Calculated properties

formula & space group & system & method & remark & result \\
\hline
trigonal ordered In$_{0.5}$Ga$_{0.5}$As & P3m1 & - & DFT (PBE) & - & atomic volume 26.7 Å3/atom \\
orthorhombic ScV$_3$FeO$_8$ & Cmc2$_1$ & - & PBE+U & - & maximum local spin moment 4.220 Bohr magnetons \\
HfZrO4 & Cmmm & -0.8% uniaxial strain along [001] & GW (G0W0 from PBE) & - & calculated band-gap energy 5.24 eV \\
hexagonal ordered W$_{0.5}$Mo$_{0.5}$Se$_2$ & P$\bar{6}$m2 & biaxially strained by +1% in the (0001) plane & GFN1-xTB (tight binding) & doubtful: it relaxed to a cell whose proportions differ from the given one's by over 8% & atomic volume 19.7 Å3/atom \\